[PBEsol] SnIn in C2/m: N(E) within ~0.2 eV of E_F = 0.471 states/eV per atom, average Fermi velocity = 12.97 10⁵ m/s